Simulation summary

## HfNb4In (space group Cmmm)
r2SCAN results
absorption cross section per unit volume of a small sphere in water from 400 to 700 nm: 14 μm²/μm³
absorption cross section per unit volume of a small sphere in water from 700 to 1350 nm: 3.9 μm²/μm³

## stannite Cu2ZnGeS4 (space group I-42m)
HSE06 results
calculated band gap Eg: 1.64 eV
lab value: band gap = 2.25 eV (stannite, 300 K, direct)